| formula | symmetry | method | largest atomic moment [μB] | magnetisation [T] | lead of parallel spins over the best other order [meV per magnetic atom] |
|---|---|---|---|---|---|
| CoY2Se2F4 | P-3m1, #164 | r2SCAN+rVV10 | 2.50 | 0.00 | -5 |
| V2Co2O7 | C2/c, #15 | r2SCAN+U | 2.53 | 0.00 | -3.5 |